* carbon-depositing step CCN* → CN* + C* on the (211) face of rhodium: optB88-vdW//rev-vdW-DF2 (remark: the same calculation in rev-vdW-DF2 missed its lab check) activation barrier from the adsorbed reactant 0.86 eV
* clean Si(001)-(2×1), reaction Ge2H6(g) → Ge2H5* + H* (dissociative adsorption; Ge2H5 goes to the Ge atom and H to the Si atom) at the two atoms of one dimer (bare Si and bare Ge), 2.36 nm² slab cell: r2SCAN+rVV10 Ge-Ge distance at the transition state (a bond that the reaction forms) 2.99 Å, H-Si distance at the transition state (a bond that the reaction forms) 1.57 Å, Ge-H distance at the transition state (a bond that the reaction breaks) 1.91 Å, lower bound on the transition state's imaginary frequency 150 cm-1
* HF adsorbed on Si-terminated C49-TiSi2(021) (axes a < c < b): detailed balance with unit sticking on RPBE//rev-vdW-DF2 (remark: the same calculation in rev-vdW-DF2 missed its lab check on binding energies) log10 of the desorption rate constant in s⁻¹ (200 °C) 13.5, log10 of the desorption rate constant in s⁻¹ (300 °C) 13.5, log10 of the desorption rate constant in s⁻¹ (400 °C) 13.5
* ruthenium (P6₃/mmc), free-standing (0001) nanofilm (thickness 1.71 nm), thickness: 8 atomic layers, top-side adsorbate: ordered F at 7.9 atoms/nm², temperature: 300 K, transport direction: [1-100]: PBEsol on rescaled r2SCAN geometries (remark: not checked against measurements) ballistic conductance per width (Fermi level shifted by -0.2 eV) 30.4 G₀/nm, ballistic conductance per width (Fermi level shifted by -0.1 eV) 30.6 G₀/nm, ballistic conductance per width (Fermi level shifted by +0.1 eV) 30.4 G₀/nm, ballistic conductance per width (Fermi level shifted by +0.2 eV) 31.7 G₀/nm